Relaxed structures from a DFT study of interstitial H in amorphous In-Sn oxide (In:Sn = 9:1)

They can include metastable forms and reference structures, such as a clean host or a free molecule. Learned potentials proposed many of the starting structures, and made any amorphous part.

A periodic cell (In54O93Sn6), relaxed in r2SCAN:
153
Lattice="12.5936 0 0 0 12.5936 0 0 0 12.5936" pbc="T T T"
O 11.512 4.73 0.043
O 5.097 2.267 0.065
In 7.064 11.72 0.111
O 8.488 4.714 0.187
O 2.643 5.345 0.247
In 10.123 2.94 0.341
In 4.854 8.85 0.298
In 0.184 9.765 0.318
O 11.349 1.187 0.538
O 1.936 2.792 0.535
O 9.05 11.698 0.545
In 11.119 6.821 0.683
O 0.383 7.685 0.712
In 7.937 8.515 1.024
In 0.86 4.578 1.178
O 3.331 7.772 1.219
In 2.899 11.731 1.321
O 6.145 7.858 1.799
O 9.875 8.144 1.787
O 1.144 0.416 1.873
O 7.12 2.876 1.888
O 1.526 10.165 1.866
O 6.342 12.452 1.949
In 3.812 5.647 2.018
O 11.5 11.049 1.99
In 5.341 1.729 2.127
O 9.697 3.287 2.327
In 8.009 4.778 2.306
O 7.695 10.186 2.329
O 4.475 10.327 2.329
O 12.068 5.762 2.416
Sn 9.537 11.005 2.364
In 2.207 2.274 2.635
O 0.056 2.876 2.556
O 3.624 0.545 2.712
In 11.801 0.871 2.711
O 4.092 3.388 2.754
O 5.838 5.515 2.947
In 2.965 8.993 2.936
O 2.039 5.107 2.964
O 9.591 0.265 3.235
Sn 6.072 11.023 3.404
O 9.68 5.749 3.524
In 11.267 4.157 3.573
In 8.404 2.126 3.665
O 3.805 7.271 3.746
In 0.014 10.362 3.726
In 10.255 7.856 3.806
O 12.31 8.283 3.828
In 0.861 6.492 3.943
Sn 5.825 7.423 3.86
O 9.848 10.046 4.143
O 6.124 1.867 4.232
In 5.431 3.915 4.383
O 7.617 4.106 4.431
O 7.79 7.498 4.362
O 2.108 10.329 4.405
O 12.06 12.297 4.488
O 10.561 2.509 4.64
O 5.923 9.354 4.633
In 2.917 12.404 4.627
O 1.985 1.73 4.659
O 4.899 11.859 4.934
O 7.474 11.475 4.963
O 0.241 4.71 5.097
In 8.621 5.711 5.318
In 9.583 12.053 5.293
In 8.059 9.273 5.637
O 8.5 1.38 5.723
O 1.736 7.369 5.665
O 5.425 6.582 5.75
In 1.816 3.31 5.936
O 3.912 4.218 5.859
O 9.807 7.734 5.92
In 6.456 0.749 5.952
O 12.383 10.174 6.185
In 3.38 6.353 6.366
In 1.75 9.405 6.356
O 2.109 12.013 6.525
In 0.002 12.346 6.545
Sn 10.232 2.402 6.575
O 10.214 4.721 6.583
In 5.283 10.428 6.572
O 9.383 10.521 6.818
O 10.604 0.326 6.997
O 3.687 9.312 7.036
In 12.281 5.091 7.078
O 12.207 2.524 7.173
O 7.812 5.77 7.225
In 10.938 9.03 7.232
O 1.825 4.943 7.433
O 6.756 9.088 7.39
O 6.134 2.39 7.474
O 5.584 12.266 7.512
O 2.662 2.346 7.635
In 6.134 7.027 7.695
In 4.372 3.474 7.901
O 11.759 7.005 7.88
In 9.654 6.373 8.055
In 2.615 0.4 8.312
O 9.298 2.781 8.303
In 7.498 3.929 8.351
O 4.021 6.97 8.355
O 1.382 9.017 8.451
O 0.483 0.111 8.629
O 5.682 4.965 8.554
O 9.374 8.269 8.676
In 9.625 11.538 8.671
O 8.12 0.368 8.977
O 12.191 4.356 9.1
O 11.328 10.134 9.088
In 6.139 0.873 9.184
In 3.42 8.912 9.163
In 12.119 1.941 9.278
In 1.647 4.317 9.527
O 2.658 11.239 9.532
In 0.288 7.622 9.602
O 4.092 1.02 9.738
O 8.992 5.217 9.734
O 5.008 10.214 9.676
O 6.588 7.348 9.801
In 0.618 10.803 9.805
In 6.896 9.432 9.86
O 3.637 3.969 10.018
O 10.57 0.366 10.067
Sn 8.998 1.769 10.127
O 7.13 2.725 10.091
O 8.62 10.462 10.219
In 4.633 5.932 10.254
O 1.596 6.223 10.326
O 1.192 2.349 10.519
In 10.929 4.952 10.617
In 9.993 8.838 10.586
O 10.629 2.863 10.758
O 11.256 7.034 10.891
Sn 4.099 11.75 10.856
O 3.951 7.792 11.076
O 1.093 9.057 11.057
O 6.003 12.406 11.113
In 7.72 6.097 11.183
In 3.407 2.444 11.522
O 5.963 5.145 11.689
O 0.253 11.775 11.7
O 8.825 7.62 11.964
In 10.73 12.014 11.989
O 2.926 0.394 12.107
O 8.525 1.742 12.103
In 2.107 7.276 12.133
O 10.888 9.903 12.086
O 6.692 9.645 12.195
In 6.873 3.212 12.257
In 0.83 1.106 12.427
O 3.724 10.519 12.361
